{"compound": "1T-HfSe2", "space_group": "P-3m1", "system": "-0.5% uniaxial strain along [0001]", "method": "r²SCAN+D3(BJ)", "atomic volume [Å³/atom]": 25.0}
{"compound": "TaNb2Cr2Mo", "space_group": "Cmmm", "method": "PBEsol", "computed band gap [eV]": 0.00}
{"compound": "InGa2Al3As6", "space_group": "Pmm2", "method": "r²SCAN", "lowest ω_opt(Γ) (< 0 if imaginary) [cm⁻¹]": 54.46, "average lattice thermal conductivity at 300 K [W/mK]": 22.34, "isotropic average of the lattice thermal conductivity tensor at 300 K in the absence of isotopic disorder [W/mK]": 22.50}
{"compound": "InAl3N4", "space_group": "Amm2", "method": "M11", "computed smallest direct gap [eV]": 8.794}